Simulation summary

At the r2SCAN+rVV10 level, formerly bare ZrN(100) after exchanging 4.8 N per nm² for F at 3 F per N (surface area of 0.84 nm² per cell) (remark: a rebuilt layer, which a real surface needn't reach; from a provisional projection; its electronic state is in doubt) shows a mean ICOHP per F–Zr bond, added F with 2 Zr neighbours of -3.65 eV and a mean F-Zr bond order (ICOBI) for added F bonded to 2 Zr of 0.40.
According to r2SCAN with a full core hole, an O atom (neighbours Ga at 1.89 Å (which has 5 O), Zn at 2.02 Å (4 O), In at 2.04 Å (5 O)) in amorphous InGaZnO4 of low density (5.53 g/cm³) (defect-free, quenched sample 7, 1 eV broadening, energy scale calibrated to ZnO's measured peak) (remark: such values missed their lab check; a learned potential made the glass) has an O K-edge XANES onset energy at σ = 0.25 Mb of 531.72 eV, an O K-edge XAS intensity-weighted average energy (IWAE, 528–548 eV) of 538.53 eV, a location of the 1st of 2 maxima in the O K-edge absorption cross-section of 533.7 eV and an E_peak (O K-edge XAS, 2nd of 2 peaks) of 539.6 eV.
According to harmonic transition-state theory on rev-vdW-DF2, the reaction Ti(CH3)Cl3* → Ti(CH3)Cl2* + Cl* on Si-terminated C54-TiSi2(111) precovered with 17.6 H per nm² (1.36 nm² cell) (remark: this method missed its lab check on clean surfaces' barriers; the surface itself rearranges; the layer rearranges into a higher form than its reference, and a lower one may exist; it may split as it lands; the layer has a lower arrangement that the search missed; the barrier may be far too high, as the path may not begin at the reactant's lowest pose; the saddle has no imaginary mode on a rigid slab; the search may have missed a lower arrangement of the layer; may include a further rebuilding of the surface; may be too fast, as any rise to the separated fragments isn't counted) has a log10(k1/s⁻¹), forward step, T = 200 °C of 3.0, a log10(k1/s⁻¹), forward step, T = 300 °C of 5.0 and a log10(k1/s⁻¹), forward step, T = 400 °C of 6.4.
At the HSE06 level, the F(O)-Hf(Si) associate in α-quartz SiO₂ (space group No. 154) (charge 0, spin 1/2, about C1 symmetry, nucleus: O with 1 Si at 1.60 Å and 1 Hf at 1.92 Å, 3.55 Å from the atom with the most spin) (remark: this charge is never the stable one) shows a net p-electron spin within the atom's projector augmented-wave sphere of 0.006 electrons.
At the transition-state theory on r2SCAN+rVV10 level, the reaction Si-O + HCl → Si-Cl + H-O of one molecule with one Si-O bond in HfSiO₄ with an amorphous structure (for cleavage of one typical Si–O bond of length 1.65 Å, Si center bound to 4 O, departing O bound to 1 Si and 2 Hf, angles at O of 125° and 137° to the bond) (remark: not checked against measurements; a learned potential made the glass; the highest of 2 saddles; rough, as the saddle's unstable mode wasn't resolved; leaves out any barrier to the bond's final parting; no tunnelling or back reaction) shows a pre-exponential factor including the ZPE term at 25 °C (log10 of the value in s⁻¹) of 11.5, a pre-exponential factor including the ZPE term at 400 °C (log10 of the value in s⁻¹) of 12.1 and a pre-exponential factor including the ZPE term at 900 °C (log10 of the value in s⁻¹) of 12.3.
According to PBEsol on r2SCAN geometries, vacancy-assisted lanthanum migration in TiC (space group No. 225) (replacing titanium, with a titanium-site vacancy as its partner) (remark: not checked against measurements) has a vacancy–solute binding energy, positive for attraction of 3.43 eV.
At the r2SCAN level, ZnS in the flat-layer P6_3/mmc-type hexagonal structure (planarity imposed), 25% of cation sites occupied by Ca (stress-free, Zn₃₆Ca₁₂S₄₈ SQS supercell, one configuration) (remark: not checked against measurements) shows an energy relative to the wurtzite phase of 203.0 meV per formula unit.
According to HSE06 on r2SCAN+rVV10 geometries, the P21/c monoclinic phase of ZrO₂ with La dopants on 6.25% of cation sites and W co-dopants on 3.12% (stress-free, Zr₂₉La₂WO₆₄ SQS supercell, one configuration) (remark: not checked against measurements) has a computed bandgap energy (counting any defect levels) of 4.01 eV.
According to ωB97M-V/C-PCM//B3LYP-D4, the reaction of the OH⁻ anion with In(OH)₂(H₂O)–PH₂ (model compound for InP) that cleaves the In–P linkage in water (no added explicit waters, c(etchant) = 1 mol dm⁻³, via hydrolysis) (remark: this method missed its lab check; includes the metal's uptake of water; the metal may hold too few waters; with so few waters the separated reactants lie too high, so the etchant seems too reactive) has a ΔG of the reactant complex vs. separated reactants (25 °C) of -115.5 kJ mol⁻¹, a free energy of activation for step 1 (In-P bond rupture with In-O bond formation) relative to the separate reactants at 25 °C of -4.9 kJ mol⁻¹, a ΔG_INT relative to infinitely separated reactants (bond cleaved, no new group besides water bound to the metal), 25 °C of -9.3 kJ mol⁻¹ and a Gibbs free energy of the product complex relative to the separated reactants at 25 °C of -79.2 kJ mol⁻¹.
According to r2SCAN ΔSCF on r2SCAN+rVV10 geometries, a C atom (bonded to 3 H and C) of intact adsorbed EtNH2 on pristine RuAl (110) facet (coverage 1.00 × 10¹⁴ cm⁻²) (remark: its lab check passed, but had no case like this) has a C 1s core-level binding energy (CLBE, Fermi-level reference, aligned to one measured peak) of 284.91 eV.
According to PBEsol, bromine atoms randomly occupying molybdenum lattice sites in Mo (space group No. 229) (3.0 for every 100 atomic sites of the perfect crystal) has a r.m.s. atomic displacement √⟨u²⟩ relative to the lattice sites of 0.03 Å and a largest principal strain against the perfect crystal at equal volume, in any cell, uncertain by up to 2 points of 0.1 %.
According to G0W0@ωB97X-D3(BJ)//ωB97X-D3(BJ), gaseous GeHFCl (name: chlorofluorogermyl radical) (remark: not checked against measurements) has a binding energy of the occupied level numbered 1 from the HOMO, degenerate sets counted once of 9.9 eV, a binding energy of the occupied level numbered 2 from the HOMO, degenerate sets counted once of 12.3 eV, a binding energy of the occupied level numbered 3 from the HOMO, degenerate sets counted once of 12.7 eV, a binding energy of the occupied level numbered 4 from the HOMO, degenerate sets counted once of 13.2 eV, a binding energy of the occupied level numbered 5 from the HOMO, degenerate sets counted once of 13.7 eV and a binding energy of the occupied level numbered 6 from the HOMO, degenerate sets counted once of 14.9 eV.